Computed values

compound	symmetry	functional	result
K2AgPS4	P-1	r²SCAN+rVV10 shifted to the HSE06 gap	direct optical absorption onset E_onset at 1 μm⁻¹ 3.61 eV; calculated absorption onset relative to the band gap 0.19 eV; direct optical absorption onset E_onset at 10 μm⁻¹ 4.43 eV; absorption coefficient at 589 nm from direct transitions 0.00 per μm; theoretical maximum power conversion efficiency of a 0.5 μm thick solar cell from direct absorption 0.9 %
orthorhombic O4TiV	Cmmm	r²SCAN+U	maximum local spin magnetic moment μ_spin within a sphere 0.83 μB
tetragonal Ag2AlSe4Zn	I-4	r²SCAN+rVV10	4d orbital population per Ag atom (occupied states) 9.8; Ag 4d-band center vs. EF (occupied states) -3.36 eV; 3d orbital population per Zn atom (occupied states) 10; Zn 3d-band center vs. EF (occupied states) -6.55 eV; 3p orbital population per Al atom (occupied states) 1.7; 4p orbital population per Se atom (occupied states) 4.8
trigonal IrO6PuSr	P-31c	r²SCAN+U	magnitude of the O quadrupole coupling constant 4.89 MHz; highest pure quadrupole resonance frequency of oxygen 1.30 MHz
rhombohedral Mg2O6TaV	R3	r²SCAN+U	5d orbital population per Ta atom (occupied states) 2.3; tantalum 5d band centre (filled states only, valence band top at zero) -5.66 eV; 3d orbital population per V atom (occupied states) 3.1; vanadium 3d band centre (filled states only, valence band top at zero) -2.25 eV; 2p orbital population per O atom (occupied states) 5.1; oxygen 2p band centre (filled states only, valence band top at zero) -4.10 eV
La2AgInTe5	Cmc21	r²SCAN+rVV10	V/N 31 Å³ per atom
triclinic CuF6PbTl2	P-1	r²SCAN+U	shortest Cu–F bond length 1.92 angstrom; shortest Pb–F bond length 2.43 angstrom; shortest Tl–F bond length 2.67 angstrom
NpBrCl2	Cc	r²SCAN+rVV10	magnetic moment per atom 1.0 Bohr magnetons per atom
tetragonal InPtSc2	P4/mmm	r2SCAN meta-GGA	spectral width of the hyperbolic regime 0.00 eV; mean imaginary dielectric constant ε₂ due to interband transitions at wavelengths of 800 to 2500 nm 27
rhombohedral Rb3Se8SnU3	R-3m	HSE06 hybrid DFT	calculated smallest direct band-gap energy Eg,dir 0.85 eV
TiAuGa	F-43m	r2SCAN meta-GGA	calculated smallest direct band-gap energy Eg,dir 1.14 eV; calculated SOC-corrected band gap 0.64 eV
monoclinic BiP2RbS6	P2_1	r²SCAN with spin–orbit coupling	SOC-induced valence-band spin splitting 0.00 meV; linear-in-k valence-band spin-splitting parameter 0.06 eV Å; magnitude of the conduction-band spin splitting 62 meV; CB spin-splitting coefficient α 0.27 eV Å